- SnZnAgNaS$_{4}$ in I$\bar{4}$, No. 82, +1% biaxial strain in the (100) plane: TASK calculated minimum vertical band gap 2.120 eV
- As$_{4}$Te$_{5}$ in P2$_{1}$/m, No. 11, at 1.5 GPa: DFT (LDA) calculated minimum vertical band gap 0.670 eV